GaHgTlF₆ (space group P312), Ga-on-Hg antisite defect / r2SCAN with HSE06 band edges (remark: further charges may be stable) / zero-phonon line (ZPL) for hole capture at q = 0 1.84 eV / structural relaxation energy after a defect of charge 0 captures a hole 1.35 eV / mean phonon energy ħω for hole capture at q = 0 33 meV / lower bound on the Huang–Rhys factor S for hole capture in charge state 0 40.6 / classical barrier for nonradiative hole capture in charge state 0 0.05 eV